| crystal | system | theory | remark | result | lab value |
|---|---|---|---|---|---|
| In-Ga-Zn oxide (amorphous, 3:1:1 metal atomic ratio) | In atom (bonded to 4 O at 2.02 to 2.12 Å), melt-quench model no. 7, without defects | HSE06 on r2SCAN geometries | such values missed their lab check, which had only other elements; a learned potential made the glass | C_Q (e²qQ/h) of ¹¹⁵In -270 MHz | - |
| rutile GeO$_{2}$ | As-vacancy pair (As$_{\mathrm{Ge}}$–V$_{\mathrm{Ge}}$), charge -2, spin 1/2, about C1 symmetry, nucleus: As with 6 O at 1.71 to 1.93 Å, part of the defect, 4.41 Å from the atom with the most spin | PBEsol on HSE06 geometries | the isotropic part lacks core polarization; in a test radical the isotropic part was over 25% off the all-electron value | ⁷⁵As isotropic hfcc -3.46 MHz; ⁷⁵As anisotropic hyperfine constant b (A∥ = a + 2b) 0.13 MHz | - |
| zincblende GaAs | Sn substitutional on As (Sn$_{\mathrm{As}}$) | DD-RSH-CAM | spin-orbit coupling matters here, and is left out; a charge may not be stable; this method missed its lab check | (1+/0) donor level above the valence band 0.32 eV; (1+/0) donor level below the conduction band 1.25 eV; (0/1-) acceptor level above the valence band 0.40 eV; (0/1-) acceptor level below the conduction band 1.18 eV | GaAs (F-43m): defect level below the conduction band 0.006 eV (for Sn, simple donor), defect level below the conduction band 5.817 meV, or 0.005817 eV (for Sn, donor), defect level above the valence band 171 meV (for Sn, acceptor on As site) |
| ferroelectric orthorhombic HfO$_{2}$ | Si-Zr pair (Si$_{\mathrm{Hf}}$–Zr$_{\mathrm{Hf}}$), charge -1, spin 1/2, about C1 symmetry, nucleus: Si with 3 O at 1.68 to 1.71 Å, part of the defect and with the most spin | HSE | the electron may be partly the host's own | net unpaired spin inside the atomic Voronoi polyhedron 0.601 electrons; s-orbital spin population in the atom's PAW sphere 0.188 electrons; atomic p spin population ρ$_{p}$ (PAW sphere) 0.169 electrons; N$_{d}$↑ − N$_{d}$↓ in the atom's PAW sphere 0.007 electrons | - |
| perovskite-phase BaZrO$_{3}$ with Al occupying 1 of the Zr sites and F occupying 1 of the O sites in 8 formula units | zero-stress geometry in P4, lowest-energy atomic arrangement found, axes chosen so that a$_{pc}$ ≤ b$_{pc}$ ≤ c$_{pc}$ | GGA-PBEsol | the same calculation in r2SCAN+rVV10 missed its lab check; its symmetry isn't settled | frequency of the a-polarised soft phonon 112 1/cm; b-axis soft-mode frequency 112 1/cm; soft TO mode frequency for E ∥ c 91 1/cm; relative contribution of the soft mode to the lattice dielectric constant along a 0.20; soft-mode fraction of the ionic dielectric tensor component ε$_{ion}$,bb 0.20; soft-mode fraction of the ionic dielectric constant along c 0.20 | - |
| ZrO$_{2}$:Gd (Pca2₁, 12.5% cation-site substitution, 3.12% of O sites vacant for charge balance) | film orientation (001), biaxial strain +2%, alloy model: one Zr$_{28}$Gd$_{4}$O$_{62}$ SQS, domain state: single, tensor axes: 1 = long axis, 3 = P direction from the fluorite reference | r²SCAN | not checked against measurements; a more distorted form of the stress-free polar phase is lower | elastic modulus C44 67 GPa; elastic modulus C55 44 GPa; elastic modulus C66 77 GPa | - |
| isolated Ni adatom on Zr(0001) | - | GGA-PBEsol | the adatom is metastable, as it's lower once it enters or rearranges the surface | nearest-neighbour distance to Zr at the preferred adsorption site 2.49 Å; vertical adatom height in the most favourable adsorption site, referenced to the clean surface's outermost atom 1.67 Å; abs(m$_{s}$) of the adatom from Hirshfeld partitioning, lowest-energy adsorption site 0.00 μB | - |
| beta-Si$_{3}$N$_{4}$ | B-Ti pair (B$_{\mathrm{Si}}$–Ti$_{\mathrm{Si}}$), charge 0, spin 1/2, about Cs symmetry, nucleus: B with 4 N at 1.57 to 1.63 Å, part of the defect, 1.63 Å from the atom with the most spin | PBEsol on HSE06 geometries | - | isotropic ¹¹B hyperfine coupling constant -10.7 MHz; A$_{dip}$(¹¹B) (A∥ = A$_{iso}$ + 2A_dip) 1.29 MHz; e²qQ/h for ¹¹B -0.43 MHz; net unpaired spin inside the atomic Voronoi polyhedron -0.005 electrons | - |